Simulation summary

Crystal; Space group; Method; Remark; Energy of formation [eV per atom]
Hf2Nb3Mo; Cmmm; HSE; -; 0.04
Al6C3TeS2; C2; PET-OMat-S (machine-learned potential); -; -0.35
Ag2In; Immm; PBEsol+D3(BJ); doubtful: it includes the strain energy of another functional's geometry; -0.04
MgZrCuAg; F-43m; SevenNet-0 (machine-learned potential); -; -0.10
ScGe2GaSeS4; Cm; GGA-PBEsol; -; -0.73
aluminium tantalate; P2/c; BLYP; -; -3.28
Pb2CdSSe2; P-3m1; LDA; -; -0.53
KPS; P21/m; HSE; doubtful: it includes the strain energy of another functional's geometry; -0.70
YScAu2Ge2; P3m1; MS-B86bl; -; -0.91
MnFe3; Pm-3m; r²SCAN; doubtful; 0.67
Mg2ZrCu; P4/mmm; GGA-PBEsol; -; 0.01
CuAg; Pmmn; HSE; -; 0.10
Cd3Zn2Sn; P4/mmm; PET-MAD-S 1.6 (machine-learned potential); -; 0.11
MnInAl; P42/mmc; SevenNet-l3i5 (machine-learned potential); not the ground state; -0.06
B7NAs6; R3; RPA@r2SCAN; -; -0.11
AlB4N5; Imm2; LDA; doubtful: it includes the strain energy of another functional's geometry; -1.39
BaCaZnTe3; Cmcm; MS-PBEl; -; -1.33
Sr3AlIn2; P4/mmm; HSE; -; -0.32
Ga4Br3Cl; Cm; r2SCAN+D3(BJ); doubtful: it relaxed to a cell whose proportions differ from the given one's by over 8%; -0.81
Na2CdSnBr6; R3; AM05; -; -1.24
Nb3Rh; Pm-3n; LDA; -; -0.28
Hf2AlC MAX phase; -; GGA-PBEsol; -; -0.73
In4BiSb2Se; I-42m; rev-vdW-DF2; doubtful: it includes the strain energy of another functional's geometry; -0.07
AlPS2Se2; C2; PET-OMAD-S+D3(BJ) (machine-learned potential); doubtful: it relaxed to a cell whose proportions differ from the given one's by over 8%; -0.48